Calculated properties

the reaction Mo(NH2)(PF3)2* → Mo(NH)(PF3)2* + H* on Mo/N-terminated β-Mo2N(001) by rev-vdW-DF2 => N-H separation at the saddle point for the dissociating bond 1.33 Å, ν‡ (magnitude of the imaginary frequency, fixed slab) 1146 cm⁻¹, Bader charge on the adsorbate in the transition state (net) -1.21 e, zero-point energy correction to the forward activation energy -0.24 eV
reaction Hf(N(CH3)2)(NH2)(Cp)* → Hf(N(CH3)2)Cp(NH)* + H* on Hf/N-terminated HfN(100) by rev-vdW-DF2 (remark: the barrier may be too low, as DFT didn't follow the whole path) => N-H separation at the saddle point for the dissociating bond 1.36 Å, ν‡ (magnitude of the imaginary frequency, fixed slab) 1471 cm⁻¹, Bader charge on the adsorbate in the transition state (net) -0.63 e, zero-point energy correction to the forward activation energy -0.16 eV
the reaction NH3* + F* → NH2* + HF* on Mo(321) precovered with 10.8 F per nm², 1.11 nm² cell by rev-vdW-DF2 => N-H separation at the saddle point for the dissociating bond 1.67 Å, H–F distance in the transition state, forming bond 0.99 Å, ν‡ (magnitude of the imaginary frequency, fixed slab) 83 cm⁻¹, Bader charge on the adsorbate in the transition state (net) -0.48 e, zero-point energy correction to the forward activation energy -0.09 eV